{"compound": "Sn2Ge2HfSi3O16", "space_group": "Pmm2", "method": "SevenNet-l3i5 (machine-learned potential)", "remark": "doubtful: the cell and its end members may not have kept one structure", "energy of mixing from SnGeSi2O8 and SnGeHf2O8 in the Imm2 structure [meV/atom]": 35.31}